## 4H-carborundum, Mg_Si-F_i, 4H polytype, charge 0, spin 1/2, on the quasi-cubic site of Si, about Cs symmetry, nucleus: Mg with 1 F at 1.79 Å, 4 C at 2.02 to 2.29 Å and 3 Si at 2.56 to 2.64 Å, part of the defect, 2.19 Å from the atom with the most spin
DD-PBE0 on HSE06 geometries results
remark: the isotropic part lacks core polarization
isotropic ²⁵Mg hyperfine coupling a: 2.67 MHz
axial ²⁵Mg hyperfine coupling b (A∥ = a + 2b): -2.84 MHz

## hydroxylated monoclinic HfO2(001) surface (7.6 bridging OH/nm²), C atom (in C9H17N2Zr; bonded to 3 H and N; one of 3 alike) of the adsorbed product of the step O-H* + ZrCp(NMe2)3 → O-Zr(C5H5)(NMe2)2* + HNMe2, coverage 0.95 per nm²
HSE06 ΔSCF on r²SCAN+rVV10 geometries results
remark: not checked against measurements; the product may have lower forms
core-level C 1s binding-energy shift (relative to C bonded to 3 H and N in gaseous ZrCp(NMe2)3): -0.54 eV